First-principles data

Compound	Symmetry	Case	Functional	Remark	Result	experiment
Se4TaW	-	freestanding sheet	r²SCAN	-	density of states within about 0.4 eV of the Fermi level 0.418 states/eV per atom	-
WC-type NNb	-	(11-20)-oriented surface, 5.9 Å thick layer	rVV10	-	work function 4.3 eV	NNb (phase not stated): work function = 3.92 eV
YSc4N5	I4/m	(110) surface, 15.3 Å film	PBEsol	-	mean distance to the nearest neighbour 2.150 Å; distance between the film's outermost nuclei 14.15 Å; shortest distance between two atoms 1.978 Å	-
CoFeNi	P2/m, #10	(001)-oriented surface, 18.2 Å thick layer	PBE	-	surface energy 2.4 J/m2	-
HfO3TeZr	Pmm2, #25	freestanding sheet, number of layers: 1	HSE06@PBE	-	calculated smallest direct gap 1.765 eV	-
HfO8Ti3	C222, #21	-	LDA+U	doubtful: it includes the strain energy of another functional's geometry	energy of mixing from TiO2 and HfO2 in the I41/amd structure 15.75 meV/atom	-
VRuO4	P21/c	(010) surface, 4.7 Å film	LDA	-	mean distance to the nearest neighbour 1.795 Å; distance between the film's outermost nuclei 3.732 Å; shortest distance between two atoms 1.702 Å	-
Ga8LiNa	C2/m, #12	-	PBEsol	-	density of states within about 0.2 eV of the Fermi level 0.208 states/eV per atom	-
H6MgRb2Zn	Fm-3m, #225	-	PBEsol	-	shear modulus (Hill average) 32.40 GPa; Young's modulus (Hill average) 77.30 GPa; highest zone-centre vibration of the computed cell 1226 cm⁻¹; energy of mixing from RbMgH3 and RbZnH3 in the Pm-3m structure 9.280 meV/atom	-
SeTeZn2	R3m, #160	(11-20)-oriented surface, 6.3 Å thick layer	PBE	-	surface energy 0.3 J/m2	-
GeN4Si2	P2_1/m, #11	(010)-oriented surface, 5.9 Å thick layer	PBEsol+D3	doubtful: it includes the strain energy of another functional's geometry	surface energy 2.8 J/m2	-
WMoC	Pna21	(010) surface, 12.2 Å film	MACE-MPA-0 (machine-learned potential)	-	surface energy 3.2 J/m2	-
AlN	F-43m	(110) surface, 18.6 Å film	r2SCAN+rVV10	-	electron affinity 2.6 eV	AlN (wurtzite, P63mc): electron affinity = 1.9 eV (298 K)
InP	-	(110) film, about 10 Å thick	PBE+D4	-	ionization energy 5.1 eV	-
theta-Al2O3	C2/m	(100) surface, 11.6 Å film	HSE06	-	ionization energy 8.2 eV	-
GePt3	C2/m, #12	(010)-oriented surface, 7.8 Å thick layer	PBE	-	work function 5.0 eV	-
Co2Ge2Y	I4/mmm, #139	(100)-oriented surface, 3.9 Å thick layer	r²SCAN	-	density of states within about 0.2 eV of the Fermi level 0.894 states/eV per atom	-
Al6As7Ga	Cm, #8	-	PBE	-	lattice constant a 7.029 Å; lattice constant b 4.058 Å; lattice constant c 23.27 Å	-
HfRe2	P6_3/mmc, #194	neutral rhenium vacancy (VRe) (site 1 of 2), 36-site supercell, μ_Re at the Re-rich limit	PET-OMat-S (machine-learned potential)	-	defect formation energy 3.1 eV	-
hexagonal GaTe	P6_3/mmc, #194	freestanding sheet, 2 layers thick	PBE+D3(BJ)	-	mean distance to the nearest neighbour 2.564 Å; height between the outermost atoms 13.38 Å; mean spacing of the layers 8.365 Å	-
Mo2ReS3Se3	Cm	-	rev-vdW-DF2	-	volume 19 Å³/atom	-
Ti2SeS	Imm2	(100) surface, 8.2 Å film	PBEsol	-	mean distance to the nearest neighbour 2.456 Å; distance between the film's outermost nuclei 7.318 Å; shortest distance between two atoms 2.396 Å	-
CoFeNi2	Pmmm, #47	-	EAM (force field)	-	volume 11 Å³/atom	-
LiNaO6Ta2	R3, #146	-	PBEsol	-	energy of formation -2.8 eV/atom	-